Calculated properties

With TASK, we obtain for a Si vacancy near the interface of SiO2 on 4H-SiC(11-20) (2.3 Å into the 4H-SiC from interface 1, at a site bonded to 4 C) (remark: one site in one model; shallow levels aren't counted; the defect moves or rebonds away from this site; its rebonding leaves an atom further out short of a bond; a broken-symmetry spin state) a stable charge with the Fermi level at the VBM of 4H-SiC of 2 e and a stable charge with the Fermi level at the CBM of 4H-SiC of -3 e.